| compound | symmetry | system | theory | remark | result |
|---|---|---|---|---|---|
| c-silicon | - | substitutional As dopant adjacent to interstitial C, charge 0, spin 1/2, about Cs symmetry, nucleus: Si with 4 Si at 2.35 to 2.36 Å, 3.32 Å from the atom with the most spin, mean of 2 alike | DD-PBE0 on HSE06 geometries | sensitive to the k-mesh | ∫(ρ↑ − ρ↓) dV over the atom's Voronoi cell 0.034 electrons |
| amorphous InGaZnO4 with 6.9 OH per nm² | - | N atom (in C10H31N5Ta; bonded to H, 2 C and Ta; donating an H bond to O) of reacted Ta(NMe2)5 (turned into C10H31N5Ta (with H from the slab, on Ga and O)), coverage 0.86 per nm² | r²SCAN+rVV10 | one small patch, and a learned potential made the glass; the surface is metastable, as it has a lower form; other products may be lower | internuclear distance of the nitrogen-hydrogen bond 1.09 angstrom; internuclear distance of the nitrogen-carbon bond 1.47 angstrom; internuclear distance of the nitrogen-tantalum bond 2.38 angstrom; length of the hydrogen bond donated to oxygen, measured between H and the acceptor 1.45 angstrom; z − z(top heavy atom of the adsorbate-free surface) 1.5 angstrom |
| initially bare anatase TiO2(101), after replacing 5.2 O per nm² by 2 Br each | - | 1.16 nm² cell | r²SCAN+rVV10 | a rebuilt layer, which a real surface needn't reach | initial-state mean Bader charge of the surface titanium atoms that go on to bond 1 added Br 2.35 e; avg. Bader partial charge, surface Ti carrying 1 added Br, after modification 2.25 e; initial mean bond distance to back-bonded O neighbors, intact bonds, for surface Ti that takes up 1 added Br 1.953 angstrom; mean bond distance from surface Ti carrying 1 added Br to its back-bonded O neighbors, intact bonds, after modification 1.974 angstrom |
| amorphous oxide with a metal composition of In:Ga:Zn = 10:1:1 | - | In atom (bonded to 6 O at 2.08 to 2.39 Å), defect-free, quenched sample 4 | r2SCAN | such values missed their lab check, which had only other elements; a learned potential made the glass | QCC C_Q for In-115 277 MHz; asymmetry η$_{Q}$ of the quadrupole coupling tensor 0.67 |
| monoclinic (P21/c) HfO2 with Si on 3.12% of the cation sites and Sn on 3.12% of the cation sites | - | stress-free, one quasi-random Hf30SiSnO64 cell | r²SCAN+rVV10 | - | mean static relative permittivity at constant strain 17.3; smallest principal value of ε$_{r}$^S (static) 14.5; intermediate principal clamped static permittivity ε^S 17.5; ε$_{max}$^S (static, largest principal value) 19.8 |
| uncovered (111) face of iridium | - | surface Ir atom (bonded to 9 Ir, and to C of the adsorbate; 0.1 Å above the adsorbate-free surface's top heavy atom; one of 3 alike) beside the adsorbed product of the step Pt(MeCp)Me3 → C9H15Pt* + H* (Pt(MeCp)Me3 dissociates at a C-H bond of the ring's methyl), coverage 0.98 per nm² | RPBE ΔSCF on r²SCAN+rVV10 geometries | its lab check passed, but had no case like this; the product may have lower forms | Ir 4f7/2 XPS peak position on a Fermi-referenced binding-energy scale calibrated with one measured line 60.56 eV; E$_{B}$(Ir 4f7/2) − E$_{B}$(substrate Ir 4f7/2) -0.25 eV |
| the gas-phase dissociation PbOF2⁺ → PbF2 + O⁺ | - | - | ωB97M-V//ωB97X-D3(BJ) | not checked against measurements | energy of dissociation at 0 K 3.36 eV |
| 3C-silicon carbide | - | Cl-on-C substitution, charge +3, no free-carrier scattering, 1e20 defects/cm³ | HSE06 (partly with r²SCAN force constants) + T-matrix and Boltzmann transport | the same calculation in r2SCAN missed its lab check on dopants that give free carriers; may not be converged in the phonon mesh; from a small supercell, whose images affect the defect strongly | κ$_{L}$ (300 K, defect mass perturbation only) 388 W/m-K |
| reaction Ru(tmm)(CO)3* → Ru(tmm)(CO)2* + CO* on Al-terminated RuAl(100) | - | tmm: trimethylenemethane | optB88-vdW//rev-vdW-DF2 | this method puts whole depositions too far uphill; a bond is so stretched that an adsorbate may be little more than its pieces | reaction energy with each species adsorbed separately -1.54 eV |
| WF$_{6}$/wurtzite ZnO(10$\bar{1}$0) adsorption system, fluorinated surface with 11.9 fluorine atoms/nm² | - | coverage 0.75 per nm², intact | r²SCAN+rVV10 | the surface is metastable, as it has a lower form; at best metastable, as a reacted form is lower in r2SCAN+rVV10; a bond of the surface opens | E$_{def}$,surf 3.15 eV; adsorbate deformation energy 3.35 eV; interaction term of the adsorption energy, with adsorbate and surface in their deformed geometries -7.51 eV; non-local dispersion part of the adsorption energy -0.57 eV |
| SrCu$_{2}$Si$_{2}$ | #139 | - | PBEsol | not checked against measurements | areal ballistic conductance for transport normal to the (001) plane 0.680 ×10¹⁵ S/m²; areal ballistic conductance for transport normal to the (100) plane 0.571 ×10¹⁵ S/m²; areal ballistic conductance for transport normal to the (110) plane 0.559 ×10¹⁵ S/m²; areal ballistic conductance for transport normal to the (101) plane 0.595 ×10¹⁵ S/m²; areal ballistic conductance for transport normal to the (111) plane 0.572 ×10¹⁵ S/m²; average Sharvin conductance per unit area over all plane orientations 0.611 ×10¹⁵ S/m² |
| wurtzite Al$_{0.83}$Sc$_{0.17}$N doped with 16.7% Lu on the cation sites | - | stress-free, one quasi-random Al32Sc8Lu8N48 cell | r²SCAN+rVV10 | this method missed its lab check | piezoelectric coupling coefficient k$_{t}$^2 17.5 % |
| a single Ag adatom on Ru(0001) | - | - | PBEsol | the same calculation in r2SCAN+rVV10 missed its lab check on metal adatoms | adatom adsorption energy, E$_{ads}$ = E(slab+atom) − E(slab) − E(atom) -2.955 eV |
| the aqueous equilibrium [CoF3(H2O)3]⁻ ⇌ [CoF3(OH)(H2O)2]²⁻ + H⁺ | - | - | PBE0-D3(BJ)/SMD//B3LYP-D4 with 12 explicit outer waters | the same calculation in ωB97M-V/SMD missed its lab check; the method's mean absolute error on like measurements is 2.2 log units | acidity constant pK_a at 25 °C 14.6 |
| amorphous oxide with a metal composition of In:Ga:Zn = 1:1:2 | - | O atom (neighbours Ga at 1.82 Å (which has 4 O), In at 2.09 Å (5 O), In at 2.13 Å (5 O); 2.74 Å from the defect) at an O vacancy (charge +2; the missing O was bonded to 1 In and 2 Ga; nearest metals In at 2.2 Å, Ga at 3.0 Å, Ga at 3.0 Å, Zn at 3.1 Å and Ga at 3.4 Å), 1 eV broadening, energy scale calibrated to ZnO's measured peak | LAK with a full core hole on r²SCAN geometries | such values missed their lab check; a learned potential made the glass | O K-edge absorption onset at a cross section of 0.25 Mb 531.29 eV; center of mass of the O K-edge XAS spectrum between 528 and 548 eV 538.32 eV; 1st peak energy in O K-XANES (of 3 peaks) 533.0 eV; photon energy of O K-edge absorption peak 2 of 3 538.3 eV; oxygen K-edge NEXAFS peak position (3rd peak out of 3) 540.4 eV |
| the gas-phase dissociative electron attachment e⁻ + TiOI → TiI⁻ + O | - | - | CCSD(T)//ωB97X-D3(BJ) | not checked against measurements; some of this molecule's thresholds have a large triples correction | thermochemical onset at 0 K 5.88 eV |